1. hydroxylated (001) surface of monoclinic HfO$_{2}$ with 7.6 bridging OH groups per nm², band of the bend of OH bonded to two Hf and Mo (mixed with the bend of OH bonded to two Hf; the higher in wavenumber of 2 such; one mode per cell) at the reacting site after the step O-H* + MoO2Cl2 → O-MoO2Cl* + HCl, slab model with a cell area of 1.1 nm²: PBEsol (remark: not checked against measurements; the product may have lower forms; rough, from few k-points) IR intensity per cell summed over both in-plane directions 28 km/mol
2. hydroxylated α-quartz SiO$_{2}$(0001) with 9.7 geminal Si–OH per nm², band of the bend of OH bonded to Hf and Si (one mode per cell) at the reacting site after the step O-H* + HfCl4 → O-HfCl3* + HCl, slab model with a cell area of 1.4 nm²: rev-vdW-DF2 (remark: not checked against measurements; the product may have lower forms) IR intensity per cell from the dynamic dipole normal to the surface 43 km/mol
3. Si(110) covered with hydrogen except at the reacting site, band of the Si-H stretch of SiH bonded to three Si (2 modes per cell) beside the reacting site before the step BH3(g) → BH2* + H* (at two bonded surface atoms (bare Si and bare Si)), slab model with a cell area of 1.3 nm²: PBEsol (remark: not checked against measurements; rough, from few k-points) IR intensity per cell summed over both in-plane directions 140 km/mol
4. (OH + H)/AlN(10-10) at full coverage (one OH atop each surface Al, one H atop each surface N), band of the umbrella of CH3 bonded to N (6 modes per cell) at the reacting site after the step O-H* + Hf(NMe2)4 → O-Hf(NMe2)3* + HNMe2, slab model with a cell area of 0.9 nm²: PBEsol (remark: not checked against measurements; the product may have lower forms; rough, from few k-points) IR intensity per cell summed over both in-plane directions 21 km/mol
5. InGaZnO$_{4}$ (amorphous, surface OH: 6.9 nm⁻²), band of the antisymmetric Ga-O stretch of OH bonded to Ga and W (mixed with the skeletal bend at W bonded to four F and three O; symmetric W-O stretch of OH bonded to Ga and W; one mode per cell) at the reacting site after the step O-WF5* + H2O → O-WF4(OH)* + HF (earlier: WF6 binds at O-H and loses F as HF), slab model with a cell area of 1.2 nm²: r2SCAN+rVV10 (remark: not checked against measurements; one small patch, and a learned potential made the glass; the product may have lower forms) IR intensity per cell from the dynamic dipole normal to the surface 7.0 km/mol
6. Ge(001)-2×1 surface without adsorbates, band of the bend of SiH bonded to two Cl and Ge (the higher in wavenumber of 2 such; one mode per cell) at the reacting site after the step SiH2Cl2(g) → SiHCl2* + H* (at the two atoms of one dimer (bare Ge and bare Ge)), slab model with a cell area of 2.6 nm²: r2SCAN+rVV10 (remark: not checked against measurements; the product may have lower forms) IR intensity per cell from the dynamic dipole normal to the surface 0.0 km/mol
7. Ir(111) covered by a quarter monolayer of fcc-hollow O in a (2×2) structure, band of the C-H stretch of CH bonded to two C and Ru (the higher in wavenumber of 2 such; 7 modes per cell) at the reacting site after the step Ru(EtCp)2 → C14H17Ru* + H* (Ru(EtCp)2 dissociates at a C-H bond of an ethyl's CH3), slab model with a cell area of 1.0 nm²: rev-vdW-DF2 (remark: not checked against measurements; the product may have lower forms) IR intensity per cell from the dynamic dipole normal to the surface 11 km/mol
8. Ru(0001), with a quarter layer of O in hcp hollows (2×2), band of the antisymmetric C-H stretch of CH3 bonded to Si (6 modes per cell) at the reacting site after the step SiMe3(NMe2) → SiMe3* + NMe2*, 1.0 nm² cell: rev-vdW-DF2 (remark: not checked against measurements; the product may have lower forms) IR intensity per cell from the dynamic dipole normal to the surface 16 km/mol